1T-VSe<sub>2</sub>, Si<sub>Se</sub> defect, on 1 of 18 sublattice sites
functional: r2SCAN+D3(BJ)
density of states within about 0.4 eV of the Fermi energy: 0.543 states/eV per atom
DOS spin polarization near E<sub>F</sub>: 57.59 %
net spin magnetic moment per cell: 8.989 μB
largest local magnetic moment (spin contribution): 1.441 μB